NbCu3Al intermetallic in Cmcm, no. 63, +1.5% strain applied along the [001] axis | HSE06 | computed bandgap: 0.00 eV
YHfNi2 intermetallic in P4/mmm, no. 123, with the lattice vectors of YHfIr2 | PBEsol+DMFT | maximum PM-phase persistent d-shell moment: 0.060 μ_B | instantaneous d-shell moment (maximum over sites): 1.033 μ_B | ratio of the quasiparticle effective mass to the band mass: 1.142
V4Mo3Ir intermetallic in P4/mmm, no. 123 | SevenNet-0 (machine-learned potential) | average volume per atom: 14.3 Å³ per atom
zinc lanthanum bismuth oxide Zn2LaBiO6 in R-3, no. 148 | PBEsol | frequency of the lowest Γ-point optical mode (negative values denote imaginary frequencies): 79.71 cm^-1
zirconium hafnium tungsten nitride Zr4HfWN6 in C2/m, no. 12 | r2SCAN | density: 8.374 g/cm³ | avg. NN distance r_NN: 2.114 Å | a: 12.74 Å | b: 3.251 Å | length of lattice vector c: 8.161 Å | angle between the a and c axes of the conventional cell: 107.9 degrees
Ti4Al3 in P6/mmm, +1% uniaxial strain along [11-20] | SevenNet-0 (machine-learned potential) | E_strain: 0.445 meV per atom | stress along the uniaxial loading direction (positive for tension): 0.865 GPa
Zr8NiPdGa2 intermetallic in P422, no. 89 | r2SCAN | bulk elastic modulus: 118 GPa
pyrochlore Bi2Sn2O7, +2% strain applied along the [110] axis | PBEsol | average volume per atom: 13.8 Å³ per atom
Ti3AuIn2 intermetallic in P4/mmm, no. 123, +1.5% biaxial strain parallel to (001) | r2SCAN | average volume per atom: 18.5 Å³ per atom
KS in P63/mmc, started as wurtzite | r2SCAN | average volume per atom: 41.0 Å³ per atom
barium strontium iron oxide BaSrFe2O6 in P4/mmm, no. 123, applied [001]–[100] shear of +6.75% | PBEsol | density of electronic states g(E) within roughly 0.2 eV on either side of the Fermi level: 0.222 states/eV per atom | largest local magnetic moment (spin contribution): 2.874 μ_B | E_strain: 18.24 meV per atom | τ_shear: 7.559 GPa
Co8NiPd intermetallic in P3m1, no. 156 | PET-OMat-S (machine-learned potential) | shear modulus (VRH average): 89.01 GPa | Hill Young's modulus E_H: 226.3 GPa | elastic stiffness coefficient c11: 300.2 GPa | elastic stiffness coefficient c12: 116.6 GPa | elastic stiffness coefficient c13: 82.27 GPa | elastic stiffness coefficient c33: 319.7 GPa
V5RuGe2 in P-4m2, -2.4% uniaxial strain along [100] | HSE06 | computed bandgap: 0.00 eV
Zr3Fe2Ni in I4/mmm | HSE06 | computed bandgap: 0.00 eV
Hf2VPt intermetallic in P4/mmm, no. 123 | PET-OMAD-S (machine-learned potential) | heat of formation: -0.52 eV/atom
C6HCl2N3O6 in C2, no. 5, pressurized to 1.5 GPa | r2SCAN+D3(BJ) | a: 9.701 Å | b: 7.805 Å | length of lattice vector c: 5.956 Å | density: 2.123 g/cm³ | avg. NN distance r_NN: 1.303 Å